Computed values

1. CaLa2S4Sr (space group P2/m): r2SCAN+rVV10 Re εr at 633 nm wavelength 1.5, imaginary part of the dielectric function at 633 nm 1.6
2. Sc6Ge2AsS3 (space group C2/m): DFT (r2SCAN) average Bader charge of Sc 1.65 e, average Bader charge of Ge -1.83 e, average Bader charge of As -1.73 e, average Bader charge of S -1.50 e
3. Au2LaPd4 (space group I4/mmm): DFT (r2SCAN) intraband plasma frequency 4.03 eV, root-mean-square Fermi velocity 5.49 ×10⁵ m/s, interconnect figure of merit ρλ 18.1 ×10⁻¹⁶ Ω m², lowest Drude plasma frequency 3.81 eV, maximum plasma frequency 4.44 eV, product of bulk resistivity and mean free path (ρ0λ) along the optimal axis 14.7 ×10⁻¹⁶ Ω m²
4. InMg2Zn2 (space group P4/mbm): DFT (r2SCAN) wavelength of the reflectance dip 550 nm, R at the reflectance dip 64 %
5. CdCsH4K (space group Cmcm): DFT (r2SCAN) electron effective mass mn* (density of states) 0.62 m_e, 300 K effective density of conduction-band states NC 1.2e+19 cm⁻³, ΔE to next CB 1.01 eV, hole mass 1.1 m_e, mh* (DOS) 1.5 m_e, effective density of states in the valence band at 300 K 4.4e+19 cm⁻³
6. Sc2FeCu (space group Fm-3m): DFT (r2SCAN) formation energy per atom -0.1 eV per atom
7. Hf3Rh2CuAl3 (space group P-62m): DFT (r2SCAN) CIELAB lightness L* 79, redness (a*) 1, CIELAB yellow-blue coordinate b* 1, CIELAB chroma 1
8. HNaP (space group P1): r2SCAN shifted to the HSE06 gap direct absorption onset at α = 1 μm⁻¹ 2.91 eV, calculated E_onset − Eg 0.10 eV, direct absorption onset at α = 10 μm⁻¹ 3.62 eV, direct absorption coefficient at 589 nm 0.00 per μm, theoretical maximum power conversion efficiency of a 0.5 μm thick solar cell from direct absorption 5.3 %
9. RbTl2BiF6 (space group P21/c): DFT (r2SCAN) distance to the convex hull 45 meV/atom, E_coh per atom 3.62 eV per atom, volumetric mass density 6.35 g/cm³, formation energy with SOC -2.275 eV per atom
10. CsI6K2Sc (space group R3): r2SCAN+rVV10 mean Bader basin volume V_Bader of Cs 40.8 Å³, mean Bader basin volume V_Bader of K 23.3 Å³, mean Bader basin volume V_Bader of Sc 11.6 Å³, mean Bader basin volume V_Bader of I 57.0 Å³
11. CaCo (space group R-3m): r2SCAN+rVV10 average interband ε₂ between 800 and 2500 nm 23
12. AlCa2Rh5Si2 (space group P4/mbm): DFT (r2SCAN) density of states at the Fermi level 0.26 per eV per atom